Computed values

rev-vdW-DF2 predicts that a 5-layer stack of WSe2 in AbA BcB CbC BcB CbC stacking (sites lettered from the bottom, anions in capitals) (remark: not checked against measurements) has a lattice constant (fixed at the monolayer value) of 3.299 Å, a layer-layer binding energy per vdW interface of 22.95 meV/Å^2, an electrostatic potential difference (vacuum above minus vacuum below) of -53.3 mV and a vertical 2D polarization (up is positive) of -0.472 pC/m.

LDA predicts that a 4-layer stack of BN in Ab Bc Ca Bc stacking (sites lettered from the bottom, anions in capitals) (remark: not checked against measurements) has a lattice constant (fixed at the monolayer value) of 2.489 Å, an electrostatic potential difference (vacuum above minus vacuum below) of 147.3 mV and a vertical 2D polarization (up is positive) of 1.304 pC/m.